First-principles data

1. Sr and Ti co-doped wurtzite AlN (12.5% and 12.5% of cation sites, respectively), 0 GPa, Al$_{36}$Sr$_{6}$Ti$_{6}$N$_{48}$ quasirandom supercell, single configuration: r²SCAN+rVV10 (remark: not checked against measurements) lattice parameter a 3.238 Å, unit-cell dimension along the c axis 5.121 Å
2. zb-AlN:Mg,Zr with Mg on 12.5% and Zr on 12.5% of cation sites, 0 GPa, Al$_{36}$Mg$_{6}$Zr$_{6}$N$_{48}$ quasirandom supercell, single configuration: r²SCAN+rVV10 (remark: not checked against measurements) lattice parameter a 4.483 Å